Computed values

Within DFT-r2SCAN, the Al_{Sn}^{0} defect in La5Al2Sn (space group I4/mcm) (32-atom supercell, elemental reference states) is found to have a defect formation energy of 1.52 eV.
Within r2SCAN+D3(BJ)-ATM+SOC, the V_{S}^{0} defect (site 4 of 4) in TaMoS4 (space group R3m) (24-atom supercell, elemental reference states) is found to have a defect formation energy of 3.56 eV.
Within DFT (LDA), a neutral Ca vacancy in Ca2Pd3Zn (space group R-3m) (24-atom cell, from the pure elements) (remark: doubtful: it includes the strain energy of another functional's geometry) is found to have a defect formation energy of 2.13 eV.
Within r2SCAN+rVV10, the Se_{S}^{0} defect (next to 4 Cd) in ordered Mg0.25Cd0.75S0.5Se0.5 (space group Amm2) (32-atom supercell, elemental reference states) is found to have a defect formation energy of 0.26 eV.